DFT results

Compound & Space group & Theory & Result \\
\hline
rhombohedral B$_2$CoInO$_6$ & R$\bar{3}$ & r2SCAN+U & mean net atomic charge of Co from Bader analysis 1.62 e; mean net atomic charge of In from Bader analysis 2.06 e; mean net atomic charge of B from Bader analysis 2.42 e; mean net atomic charge of O from Bader analysis -1.42 e \\
orthorhombic AlCa$_5$Mg$_2$ & Pbam & r2SCAN & 450 nm reflectance 59 %; 550 nm reflectance 67 %; 633 nm reflectance 67 %; 650 nm reflectance 68 % \\